NiCu2, thin film exposing the (010) face, approx. thickness 7 Å, Ag instead of the outermost Cu / PBEsol (remark: doubtful) / density of electronic states g(E) within roughly 0.2 eV on either side of the Fermi level 0.788 states/eV per atom